Simulation summary

The band of the bend of OH bonded to Si (mixed with the Si-O stretch of OH bonded to Si; motion of the slab's own bonds; the higher in wavenumber of 2 such; one mode per cell) at the reacting site before the step O-MoOCl3* + NH3 → O-MoOCl2(NH2)* + HCl (earlier: MoOCl4 binds at O-H and loses Cl as HCl) on SiO₂(101) (α-cristobalite, 4.9 single silanols/nm²) (1.6 nm² cell) was studied in r2SCAN+rVV10 (remark: such values missed their lab check in r2SCAN+rVV10), where its harmonic vibrational frequency equals 949 cm^-1.